Simulation summary

## gas-phase reaction of NbI5 with CH3CH(CH3)OH to form Nb(CH3CH(CH3)O)I4 by proton transfer and HI elimination
ωB97X-D3(BJ) results
Nb-I distance (reacting bond in the first reactant): 2.60 Å
Nb-I Mayer bond order (reacting bond in the first reactant): 1.27
Hirshfeld charge on the Nb in the first reactant: 0.46 e
H-O distance (reacting bond in the second reactant): 0.96 Å
H-O Mayer bond order (reacting bond in the second reactant): 0.98